Computed values

formula	symmetry	system	method	potential at which O adsorbs in r2SCAN [V]	electrosorption valency of O in r2SCAN	potential at which OH adsorbs in r2SCAN [V]	electrosorption valency of OH in r2SCAN
Pd3Te2	R32	pH: 0	r2SCAN	1.02	-1.8	1.13	-1.0